{"formula": "TaN", "sg": "P-6m2", "case": "structure type WC, uniaxial strain ⊥ (0001), laterally clamped", "xc": "r²SCAN", "stiffness of the softest long-wavelength acoustic wave (at 12% tensile strain) [GPa]": 97.7}
{"formula": "perovskite cell of 8 SrTiO3 units with 4 of its strontium atoms replaced by calcium", "case": "one quasi-random cell, (001) film at +2% biaxial strain, space group Pm", "xc": "LDA", "remark": "not checked against measurements; for one orientation of the dopants", "mean in-plane stress (positive if tensile) [GPa]": 4.2}
{"formula": "vapor-phase conversion of WCl6 and AlI3 into WCl5I and AlClI2 by exchange of ligands", "xc": "r2SCAN-D4//ωB97X-D3(BJ)", "remark": "not checked against measurements", "reaction enthalpy at 298 K [kJ/mol]": 0.6}
{"formula": "polar Pca2_1 Hf0.5Zr0.5O2(001) slab between the (110) faces of two molybdenum electrodes shorted together", "case": "8 cation planes thick, ordered alloy, bcc Mo strained to fit the film, abrupt single-domain model, polarization counted from cubic fluorite, with W in place of all the outermost cations and 1 O added for each outermost cation at its top interface", "xc": "RPBE on r2SCAN+rVV10 geometries", "remark": "not checked against measurements; such voltages were far off in lab checks, mostly with the wrong sign", "built-in voltage (top electron barrier minus bottom, at zero displacement field) [V]": 0.26}
{"formula": "first transition state in the aqueous cleavage of the Si-O bond of C6H18O3Si3 (SMILES C[Si]1(C)O[Si](C)(C)[O:2][Si:1](C)(C)O1, between its mapped atoms) by acid hydrolysis with H3O⁺", "case": "3 further explicit waters, etchant at 1 mol/L, associative path; at this point: Si-O forms and H transfer", "xc": "B3LYP-D4/C-PCM", "Si-O distance (bond to the leaving group) [Å]": 1.651, "magnitude of the imaginary frequency [cm-1]": 93, "Si-O distance (forming bond) [Å]": 2.468, "angle between the forming bond and the bond to the leaving group [degrees]": 82}
{"formula": "Si0.5Ge0.5(100)-(2×1) with one H per dimer atom", "case": "etch step (*Ge)2Ge(OH)2 + H2O(g) + H2O(g) → (*Ge)Ge(OH)3 + *GeH + H2O(g) (H2O breaking the Ge-Ge back bond, with a second H2O as the proton's relay; once the site has reacted with 1 H2O), A = 1.22 nm² per surface cell", "xc": "transition-state theory on RPBE//r2SCAN+rVV10", "remark": "r2SCAN+rVV10 missed its lab check on barriers; a lower path may exist; one random arrangement of the alloy", "log10 of the rate constant of crossing the barrier in s⁻¹ (from the adsorbed state, 25 °C)": -24.0, "log10 of the rate constant of crossing the barrier in s⁻¹ (from the adsorbed state, 250 °C)": -8.5}
{"formula": "TiO2 (anatase, 8 f.u.) with Ti partially replaced by 2 Sc and 1 W", "case": "most stable arrangement identified, cell fully relaxed at 0 GPa", "xc": "LDA", "remark": "the same calculation in r2SCAN+rVV10 missed its lab check; these methods wrongly put other TiO2 phases below rutile", "energy relative to the rutile phase [meV per formula unit]": -19.9}
{"formula": "O vacancy capturing one H in amorphous Ga-Zn-O (Ga:Zn = 1:1)", "case": "mean of 4 sites with 1 Ga + 2 Zn neighbors, EF = E_CBM, relative to ½O2 and ½H2", "xc": "HSE06", "remark": "a learned potential made the glass; not checked against measurements", "formation energy (charge +1) [eV]": 3.77}
{"formula": "monoclinic HfO2", "sg": "P21/c", "case": "C on O's site next to C on O's site, charge -1, at a 4-fold site of O and a 3-fold site of O, C1 symmetry, local vibrational mode: the only one, mainly a stretch of C-C", "xc": "HSE06 at r2SCAN's lattice", "remark": "its lab check passed, but had no case like this", "harmonic wavenumber [cm-1]": 1110}
{"formula": "SiFI3(a) → SiI3(a) + F(a) on the Si-terminated (112) face of the tetragonal polymorph of WSi2", "xc": "RPBE//rev-vdW-DF2", "remark": "not checked against measurements", "reaction energy (each species adsorbed separately) [eV]": -1.51}
{"formula": "Langmuir–Hinshelwood step cyclo[C(CC)CCH(O)CHCHCH](a) + O(a) → cyclo[C(CC)CCH(O)CCHCH](a) + OH(a) over Mo(111)", "xc": "rev-vdW-DF2", "remark": "not checked against measurements", "reaction energy (each species adsorbed separately) [eV]": 0.99}
{"formula": "an O vacancy near the interface of monoclinic HfO2(001) on amorphous SiO2", "case": "1.7 Å into the monoclinic HfO2 from interface 2, at a site bonded to 3 Hf, Fermi level at the VBM of monoclinic HfO2, against O2 molecules", "xc": "HSE06", "remark": "one site in one model; not converged with the cell's size; not checked against measurements", "formation energy (charge +2) [eV]": -1.58}
{"formula": "Al2O3 on In-terminated InAs(001)", "case": "model's 8 O atoms bonded to two In and one Al in the amorphous Al2O3 in a stack", "xc": "PBEsol on HSE06 geometries", "remark": "atoms' shifts narrowly missed their lab check; one small model of the interface", "mean initial-state O 1s binding-energy shift (relative to the mean line inside the amorphous Al2O3) [eV]": 0.26, "lowest initial-state O 1s binding-energy shift (relative to the mean line inside the amorphous Al2O3) [eV]": -0.26, "highest initial-state O 1s binding-energy shift (relative to the mean line inside the amorphous Al2O3) [eV]": 0.67}
{"formula": "ferroelectric orthorhombic (Pca2_1) Hf0.5Zr0.5O2(001) sandwiched between RhAl(110) electrodes under short-circuit conditions", "case": "8 cation planes thick, ordered alloy, CsCl-type RhAl strained to fit the film, abrupt single-domain model, polarization counted from cubic fluorite, polarized from bottom to top, with one O vacancy in the outermost layer at the top interface, one per 79 Å², neutral cell, planes counted from the interface that the polarization points away from", "xc": "r2SCAN+rVV10", "remark": "not checked against measurements", "defect-induced band shift relative to the Fermi level in cation plane 7 [eV]": -0.21, "defect-induced band shift relative to the Fermi level in cation plane 8 [eV]": -0.15}
{"formula": "TaF(NH2)⁺ formation from gaseous TaF2(NH2)⁺ by neutral loss of F", "xc": "ωB97M-V//ωB97X-D3(BJ)", "remark": "not checked against measurements; a ground state's spin is unsure", "dissociation energy at 0 K [eV]": 6.65}
{"formula": "RuAl", "sg": "Pm-3m", "case": "[221] tensile deformation with full transverse and shear relaxation", "xc": "r²SCAN", "remark": "run without spin, though a magnetic state lies lower at the highest stress", "distance between the Ru-Al neighbours that the load stretches most (at 0% tensile strain) [Å]": 2.582, "distance between the Ru-Al neighbours that the load stretches most (at 1% tensile strain) [Å]": 2.604, "distance between the Ru-Al neighbours that the load stretches most (at 2.5% tensile strain) [Å]": 2.639, "distance between the Ru-Al neighbours that the load stretches most (at 5% tensile strain) [Å]": 2.698, "distance between the Ru-Al neighbours that the load stretches most (at 7.5% tensile strain) [Å]": 2.759, "distance between the Ru-Al neighbours that the load stretches most (at 10% tensile strain) [Å]": 2.822}